Computed values

compound & system & functional & remark & Cu 2p3/2 chemical shift referenced to the substrate's own Cu 2p3/2 line [eV] \\
\hline
bare Cu$_2$O(111) surface & surface Cu atom (bonded to O, and to N of the adsorbate; 0.4 Å below the adsorbate-free surface's top heavy atom) beside reacted SiH3(NiPr2) (split into C6H16NSi (on Cu and O) and H (on Cu)), coverage 0.81 × 10¹⁴ cm⁻² & PBEsol ΔSCF on r2SCAN+rVV10 geometries & its lab check passed, but had no case like this; another termination may be more stable; the surface is metastable, as it has a lower form; includes a rearrangement of the slab; other products may be lower; less sure for a transition metal in a compound & 0.47 \\